| formula | case | functional | remark | result |
|---|---|---|---|---|
| isolated neutral P–Ta atom pair | lowest state found, referenced to the free atoms | scalar-relativistic CCSD(T) | not checked against measurements; lacks spin-orbit coupling, which matters here; less sure, as one determinant describes the pair poorly | energy relative to the separated atoms at R = 1.1 Å 76.90 eV; energy relative to the separated atoms at R = 1.2 Å 48.95 eV |
| isolated neutral Mg–S atom pair | lowest state found, referenced to the free atoms | scalar-relativistic ωB97M-V | not checked against measurements | energy relative to the separated atoms at R = 0.4 Å 935.7 eV; energy relative to the separated atoms at R = 0.45 Å 719.9 eV; energy relative to the separated atoms at R = 0.5 Å 539.5 eV; energy relative to the separated atoms at R = 0.6 Å 302.6 eV; energy relative to the separated atoms at R = 0.7 Å 178.8 eV; energy relative to the separated atoms at R = 0.8 Å 111.6 eV |
| an isolated pair of neutral Kr and Pb atoms | lowest electronic state found, relative to the separate atoms | scalar-relativistic MP2 | not checked against measurements | energy relative to the separated atoms at R = 0.5 Å 3503.7 eV; energy relative to the separated atoms at R = 0.6 Å 1907.6 eV; energy relative to the separated atoms at R = 0.7 Å 1123.2 eV; energy relative to the separated atoms at R = 0.8 Å 686.5 eV; energy relative to the separated atoms at R = 0.9 Å 426.6 eV; energy relative to the separated atoms at R = 1 Å 271.2 eV |
| isolated neutral B–Zr atom pair | lowest state found, referenced to the free atoms | scalar-relativistic LDA | not checked against measurements | energy relative to the separated atoms at R = 0.9 Å 56.57 eV; energy relative to the separated atoms at R = 1 Å 33.00 eV; energy relative to the separated atoms at R = 1.1 Å 18.89 eV; energy relative to the separated atoms at R = 1.2 Å 9.980 eV; energy relative to the separated atoms at R = 1.3 Å 4.518 eV; energy relative to the separated atoms at R = 1.4 Å 1.061 eV |